ωB97M-V//PBE0-D3(BJ) predicts that the gas-phase reaction SeH(hmds) → SeH + hmds (hmds: bis(trimethylsilyl)amido) (remark: not checked against measurements) has a bond dissociation enthalpy at 298 K of 248.9 kJ/mol, a Gibbs energy of reaction at 298 K and 1 bar of 198 kJ/mol, a Gibbs energy of reaction at 500 K and 1 bar of 163 kJ/mol and a Gibbs energy of reaction at 700 K and 1 bar of 129 kJ/mol. ωB97M(2)//PBE0-D3(BJ) predicts that the gas-phase reaction ZnH(SiH3) → Zn(SiH3) + H has a bond dissociation enthalpy at 298 K of 321.5 kJ/mol. PBE0-D3(BJ) predicts that the gas-phase reaction Mg(acac)2(C2H4) → Mg(acac)2 + C2H4 (acac: acetylacetonato) (remark: not checked against measurements; a ligand is only loosely held) has a bond dissociation enthalpy at 298 K of 12.9 kJ/mol and a reaction entropy at 298 K and 1 bar of 118 J/(mol K). PBE0-D3(BJ) predicts that the gas-phase reaction HfH4 → HfH3 + H (remark: not checked against measurements) has a bond dissociation enthalpy at 298 K of 318.0 kJ/mol and a reaction entropy at 298 K and 1 bar of 125 J/(mol K). r2SCAN-D4//PBE0-D3(BJ) gives the gas-phase reaction GaEt3(NMe3) → GaEt3 + NMe3 (remark: this method missed its lab check) a bond dissociation enthalpy at 298 K of 81.3 kJ/mol. CCSD(T)//PBE0-D3(BJ) gives the gas-phase reaction Ti(OMe)3(SMe) → Ti(OMe)3 + SMe (remark: not checked against measurements) a bond dissociation enthalpy at 298 K of 284.1 kJ/mol. PBE0-D3(BJ) gives the gas-phase reaction ReBr → Re + Br (remark: a ground state's spin is unsure) a bond dissociation enthalpy at 298 K of 255.1 kJ/mol and a reaction entropy at 298 K and 1 bar of 89 J/(mol K). PBE0-D3(BJ) gives the gas-phase reaction GaCl2(NEtMe) → GaCl2 + NEtMe (remark: not checked against measurements) a bond dissociation enthalpy at 298 K of 292.3 kJ/mol and a reaction entropy at 298 K and 1 bar of 186 J/(mol K). PBE0-D3(BJ) predicts that the gas-phase reaction Fe(OAc)2 → Fe(OAc) + OAc (remark: not checked against measurements; the functionals disagree widely; a ground state's spin is unsure) has a bond dissociation enthalpy at 298 K of 454.8 kJ/mol and a reaction entropy at 298 K and 1 bar of 179 J/(mol K). r2SCAN-D4//PBE0-D3(BJ) gives the gas-phase reaction BBr3 → BBr2 + Br (remark: not checked against measurements) a bond dissociation enthalpy at 298 K of 397.9 kJ/mol. ωB97M-V//PBE0-D3(BJ) gives the gas-phase reaction W(iBu)F5 → WF5 + iBu a bond dissociation enthalpy at 298 K of 183.6 kJ/mol, a Gibbs energy of reaction at 298 K and 1 bar of 120 kJ/mol, a Gibbs energy of reaction at 500 K and 1 bar of 76 kJ/mol and a Gibbs energy of reaction at 700 K and 1 bar of 33 kJ/mol. PBE0-D3(BJ) gives the gas-phase reaction Sn(NH2)(NMe2)3 → Sn(NH2)(NMe2)2 + NMe2 (remark: not checked against measurements) a bond dissociation enthalpy at 298 K of 214.9 kJ/mol and a reaction entropy at 298 K and 1 bar of 197 J/(mol K). ωB97M(2)//PBE0-D3(BJ) gives the gas-phase reaction MoCl5(PH3) → MoCl5 + PH3 (remark: this method missed its lab check) a bond dissociation enthalpy at 298 K of 66.5 kJ/mol. r2SCAN-D4//PBE0-D3(BJ) predicts that the gas-phase reaction SiHCl3 → SiHCl2 + Cl has a bond dissociation enthalpy at 298 K of 448.8 kJ/mol. PBE0-D3(BJ) gives the gas-phase reaction Ga(NMe2)2(OiPr) → Ga(NMe2)(OiPr) + NMe2 (remark: not checked against measurements) a bond dissociation enthalpy at 298 K of 284.8 kJ/mol and a reaction entropy at 298 K and 1 bar of 189 J/(mol K). PBE0-D3(BJ) gives the gas-phase reaction BBr3(CO) → BBr3 + CO (remark: this method missed its lab check) a bond dissociation enthalpy at 298 K of 28.2 kJ/mol and a reaction entropy at 298 K and 1 bar of 145 J/(mol K). CCSD(T)//PBE0-D3(BJ) gives the gas-phase reaction TiCl(NH2)3 → TiCl(NH2)2 + NH2 (remark: not checked against measurements) a bond dissociation enthalpy at 298 K of 358.0 kJ/mol. PBE0-D3(BJ) predicts that the gas-phase reaction GaEt3(NH2Me) → GaEt3 + MeNH2 (remark: this method missed its lab check) has a bond dissociation enthalpy at 298 K of 79.0 kJ/mol and a reaction entropy at 298 K and 1 bar of 164 J/(mol K). ωB97M-V//PBE0-D3(BJ) gives the gas-phase reaction PbMe2 → PbMe + Me (remark: spin-orbit coupling is treated only roughly) a bond dissociation enthalpy at 298 K of 179.7 kJ/mol, a Gibbs energy of reaction at 298 K and 1 bar of 140 kJ/mol, a Gibbs energy of reaction at 500 K and 1 bar of 112 kJ/mol and a Gibbs energy of reaction at 700 K and 1 bar of 83 kJ/mol. r2SCAN-D4//PBE0-D3(BJ) predicts that the gas-phase reaction Zr(NHtBu)(NMe2)3 → Zr(NMe2)3 + NHtBu (remark: not checked against measurements) has a bond dissociation enthalpy at 298 K of 372.7 kJ/mol. ωB97M(2)//PBE0-D3(BJ) predicts that the gas-phase reaction PbI2 → PbI + I (remark: spin-orbit coupling is treated only roughly) has a bond dissociation enthalpy at 298 K of 216.1 kJ/mol. PBE0-D3(BJ) predicts that the gas-phase reaction RhCp(CO)(OH2) → RhCp(CO) + H2O (remark: not checked against measurements; a ground state's spin is unsure) has a bond dissociation enthalpy at 298 K of 70.2 kJ/mol and a reaction entropy at 298 K and 1 bar of 136 J/(mol K). CCSD(T)//PBE0-D3(BJ) predicts that the gas-phase reaction SbCl2(NiPr2) → SbCl2 + NiPr2 (remark: not checked against measurements) has a bond dissociation enthalpy at 298 K of 239.2 kJ/mol. CCSD(T)//PBE0-D3(BJ) gives the gas-phase reaction Ga(SiH3)Cl2 → GaCl2 + SiH3 (remark: not checked against measurements) a bond dissociation enthalpy at 298 K of 291.0 kJ/mol.